DD-r2SCAN predicts that B(i) in monoclinic HfO2 [P2_1/c] (net spin 1 μB at charge +2 and 0 μB at charge +1, in a metastable form at charge +2) (remark: one charge is never the lowest (negative U); the host also self-traps holes; such barriers missed their lab check, and real ones can be far lower) has a hole capture barrier Eb (classical, CCD, initial charge state q = +1) of 0.88 eV and a Marcus hole-capture barrier, q = +1 of 0.75 eV.